DFT results

formula; space group; system; theory; remark; result; lab value
lead zirconium titanium oxide Pb2ZrTiO6; No. 160; W(i) center; r²SCAN with HSE06 band edges; "a lower state may be missing; spin-orbit coupling matters here, and is left out; less sure for a partly filled d or f shell; the carriers may be the host's own; a charge may not be stable; the host's gap is unsure"; "E(-2/-1) - E_VBM 3.42 eV; E_CBM - E(-2/-1) 0.46 eV"; -
Pd_Mo in free-standing monolayer 2H-MoS2; -; -; r²SCAN+rVV10; such values missed their lab check; "E(+1/+2) - E_VBM -0.66 eV; E_CBM - E(+1/+2) 2.43 eV; ε(+2/+1) vs. vacuum -6.82 eV; E(0/+1) - E_VBM 0.34 eV; E_CBM - E(0/+1) 1.43 eV; ε(+1/0) vs. vacuum -5.82 eV"; -
zinc-blende AlAs; No. 216; Pd(Al) center; HSE; less sure for a partly filled d or f shell; "E(0/+1) - E_VBM 0.50 eV; E_CBM - E(0/+1) 1.59 eV; E(-1/0) - E_VBM 0.81 eV; E_CBM - E(-1/0) 1.28 eV; E(-2/-1) - E_VBM 1.71 eV; E_CBM - E(-2/-1) 0.38 eV"; -
ceria (CeO2); -; Zn(Ce) center; HSE; "r2SCAN misplaces the host's 4f levels; a charge may not be stable; the host's gap may be too narrow"; "E(0/+1) - E_VBM 1.46 eV; E_CBM - E(0/+1) 2.17 eV"; -
α-quartz O2Si; No. 154; Ir(i) center, spin state with total moment 1 μB for defect charge +2 and 2 μB for defect charge +1, metastable form of the defect at charge +1; DD-r²SCAN; -; "E(+1/+2) - E_VBM 4.10 eV; E_CBM - E(+1/+2) 6.48 eV"; -
monoclinic ZrO2; P21/c; Hg on Zr's site, net spin 0 μB at charge 0 and 1 μB at charge -1, in a metastable form at charge 0; HISS; "one charge is never the lowest (negative U); this method missed its lab check"; "E(-1/0) - E_VBM 1.29 eV; E_CBM - E(-1/0) 4.85 eV"; -
zinc-blende AsGa; -; Ge(As) center; DD-RSH-CAM; "spin-orbit coupling matters here, and is left out; may be too deep; this method missed its lab check"; "E(-1/0) - E_VBM 0.25 eV; E_CBM - E(-1/0) 1.32 eV"; AsGa (F-43m): defect level above the valence band 0.04 eV (for Ge, acceptor), defect level above the valence band 0.0398 eV (for Ge, acceptor, extrapolated to zero concentration)
wurtzite GaN; P63mc; interstitial Cl; r²SCAN with HSE06 band edges; "a lower state may be missing; the host's gap may be too narrow"; "E(-1/+1) - E_VBM 2.63 eV; E_CBM - E(-1/+1) 0.58 eV"; -
zinc indium gallium oxide ZnInGaO4; No. 160; P(O) center, Wyckoff 3a site, 3-fold coordinated by Ga, mean neighbour distance 1.91 Å; HSE; "a lower state may be missing; the host's gap may be too narrow; not checked against measurements"; "E(+1/+3) - E_VBM 1.95 eV; E_CBM - E(+1/+3) 1.09 eV"; -
amorphous GeSe2 with one added Ru atom; -; lowest-energy site per supercell, averaged over supercells; DD-PBE0 on r²SCAN geometries; "not checked against measurements; a learned potential made the glass; the guest binds to a flaw of the glass in some cells; an electronic state is unsure"; "E(+1/+2) - E_VBM 0.23 eV; E(0/+1) - E_VBM 0.68 eV; E(-1/0) - E_VBM 1.44 eV"; -
HfO2; Pca21; F on O's site next to N on O's site, in its lowest form at each charge; DD-r²SCAN; "its two charges lie on unlike sites or axes; not checked against measurements"; "E(-2/0) - E_VBM 6.18 eV; ∂(ε(0/-2) − E_VBM)/∂P 18 meV/GPa; pressure coefficient of the depth of the (0/-2) charge transition level below the conduction band edge -6 meV/GPa"; -
c-Si; -; Zn(Si)–Bi(Si), total magnetic moment 1 μB for q = 0 and 0 μB for q = -1; DD-r²SCAN; -; "E(-1/0) - E_VBM 0.29 eV; E_CBM - E(-1/0) 0.86 eV"; -
rutile F2Mg; No. 136; O(i) center; HSE; "a lower state may be missing; the host's gap may be too narrow; this method missed its lab check"; "E(0/+1) - E_VBM 1.55 eV; E_CBM - E(0/+1) 7.91 eV; E(-1/0) - E_VBM 4.88 eV; E_CBM - E(-1/0) 4.58 eV"; -
interstitial Ti inside the layer in free-standing monolayer 1T-PtSe2; -; -; dielectric-dependent range-separated hybrid r²SCAN; such values missed their lab check; "E(-1/0) - E_VBM 2.23 eV; E_CBM - E(-1/0) 0.25 eV; ε(0/-1) vs. vacuum -4.22 eV"; -
3C-CSi; No. 216; vanadium replacing Si; r²SCAN with HSE06 band edges + a polaron self-interaction correction; "less sure for a partly filled d or f shell; this method missed its lab check"; "E(0/+1) - E_VBM 1.40 eV; E_CBM - E(0/+1) 0.83 eV"; -
B1 MgO; -; Pt(Mg) center; r²SCAN with HSE06 band edges; "spin-orbit coupling matters here, and is left out; less sure for a partly filled d or f shell; the host's gap may be too narrow"; "E(-2/-1) - E_VBM 5.51 eV; E_CBM - E(-2/-1) 1.03 eV"; -
interstitial vanadium inside the layer in free-standing monolayer 2H-WS2; -; -; HSE; "the same atoms are lower as another defect; such values missed their lab check"; "E(0/+1) - E_VBM 0.32 eV; E_CBM - E(0/+1) 2.04 eV; ε(+1/0) vs. vacuum -5.79 eV; E(-1/0) - E_VBM 1.30 eV; E_CBM - E(-1/0) 1.06 eV; ε(0/-1) vs. vacuum -4.81 eV"; -
HfSiO4; I41/amd; B on Si's site next to interstitial H, in its lowest form at each charge; HSE; not checked against measurements; "E(0/+1) - E_VBM 0.61 eV; ∂(ε(+1/0) − E_VBM)/∂P 6 meV/GPa; pressure coefficient of the depth of the (+1/0) charge transition level below the conduction band edge 18 meV/GPa"; -
extra cadmium atom in fluorosilicate glass (SiOF) with F content of 7%; -; lowest-energy site per supercell, averaged over supercells; r²SCAN; "not checked against measurements; the glass is a bond-switching model"; "E(+1/+2) - E_VBM 1.87 eV; E(0/+1) - E_VBM 2.62 eV"; -
trigonal Te; No. 152; Ni(i) center; HSE; "an unsure finite-size correction; a lower state may be missing; spin-orbit coupling matters here, and is left out; less sure for a partly filled d or f shell; this method missed its lab check"; "E(0/+1) - E_VBM 0.49 eV; E_CBM - E(0/+1) 0.23 eV"; -
HfZrO4; Cmmm; Ga on Hf's site; r²SCAN with HSE06 band edges + a polaron self-interaction correction; "the host's gap may be too narrow; the carriers probably lie mostly on the host's atoms; this method missed its lab check"; "E(-1/0) - E_VBM 0.78 eV; E_CBM - E(-1/0) 4.51 eV"; -
alpha-Al2O3; No. 167; H(i)–Si(Al), lowest formation energy configuration for each q; DD-r²SCAN; "the pair may not be bound; not checked against measurements"; "E(0/+2) - E_VBM 6.21 eV; ∂(ε(+2/0) − E_VBM)/∂P 15 meV/GPa; pressure coefficient of the depth of the (+2/0) charge transition level below the conduction band edge 35 meV/GPa"; -
GeSi3; P-4m2; interstitial Zn, an ordered alloy; G₀W₀@r²SCAN + r²SCAN relaxation energies; "a charge may not be stable; a lower state may be missing; not converged with the cell's size; not checked against measurements"; E(+1/+2) - E_VBM 0.19 eV; -
substitutional nitrogen impurity (N_O) in an amorphous oxide of In and Zn in the atomic ratio 2:1; -; threefold O site in the pristine host, with Zn at 1.90 Å and In at 2.05 and 2.08 Å; HSE; "a learned potential made the glass; not checked against measurements, and a related check on crystals missed; one site in one model; includes a lasting rearrangement of the glass"; E(-1/+1) - E_VBM 1.57 eV; -